Computed values

Task: estimate the hybrid DFT (HSE06) result for HfAu₂Al (101̄0) (P6₃/mmc) (7.6 Å slab) (remark: doubtful).
Answer: N(E) within ~0.2 eV of E_F 0.424 states/eV per atom

Q: What does DFT (PBEsol) give for Cr₂Pd₆Ni (Fmmm) (remark: not the ground state)?
A: The longitudinal acoustic velocity (polycrystalline average) is 5.203 km/s, the polycrystalline shear wave velocity is 2.627 km/s and the θ_D^el is 366.7 K.